DFT results

Within PBEsol, the neutral hydrogen interstitial (H(i)) in cubic copper (space group Fm-3m) (27-atom cell, from the pure elements) is found to have a defect formation energy of 0.32 eV.

A neutral molybdenum-on-aluminum antisite defect (Mo(Al)) in cubic AlMo6Si (space group Pm-3) (32-atom cell, from the pure elements) was studied in PBE, where its defect formation energy equals 2.11 eV.

A neutral sulfur-site vacancy (V(S)) (3-fold site) in trigonal Ge3C2S2 (space group P3) (28-atom cell, from the pure elements) was studied in r2SCAN+D3(BJ) (remark: doubtful: it includes the strain energy of another functional's geometry), where its defect formation energy equals 1.08 eV.

A neutral Cu interstitial in zinc-blende AlAs (space group F-43m) (54-atom cell, As-rich) was studied in MACE-MPA-0 (machine-learned potential), where its defect formation energy equals 1.03 eV.

Within PBEsol, a neutral zinc-on-cadmium antisite defect (Zn(Cd)) in monoclinic ZnCdMgO3 (space group P21) (24-atom cell, from the pure elements) is found to have a defect formation energy of -0.79 eV.

Within PBE, a neutral aluminum-site vacancy (V(Al)) (site 2 of 2) in β-aluminum trifluoride (24-atom cell, F-rich) is found to have a defect formation energy of 3.39 eV.

Within PBE, a neutral germanium-site vacancy (V(Ge)) in cubic Si4GeC3 (space group P-43m) (32-atom cell, from the pure elements) (remark: doubtful) is found to have a defect formation energy of 1.04 eV.

The neutral lithium interstitial (Li(i)) in β-silicon nitride (28-atom cell, Si-rich) was studied in rev-vdW-DF2 (remark: doubtful: it includes the strain energy of another functional's geometry), where its defect formation energy equals 2.18 eV.

Within SevenNet-l3i5+D3(BJ) (machine-learned potential), a neutral S vacancy (site 1 of 2) in 4H-SnS2 (space group P63mc) (24-atom cell, S-rich) is found to have a defect formation energy of 1.74 eV.

Within PBEsol, a neutral Th-on-Ru antisite in ThRu2 (space group I41/amd) (under +1% of biaxial strain in the (001) plane, 24-atom cell, Th-rich) is found to have a defect formation energy of 0.30 eV.

A neutral N vacancy (next to 3 Ge and 1 Mg) in MgGeN2 (space group P3m1) (36-atom cell, from the pure elements) was studied in PBE+D3(BJ) (remark: doubtful: it includes the strain energy of another functional's geometry), where its defect formation energy equals 2.75 eV.

A neutral Li interstitial in GeC7 (space group P-43m) (32-atom cell, Ge-rich) was studied in SevenNet-0 (machine-learned potential), where its defect formation energy equals 4.51 eV.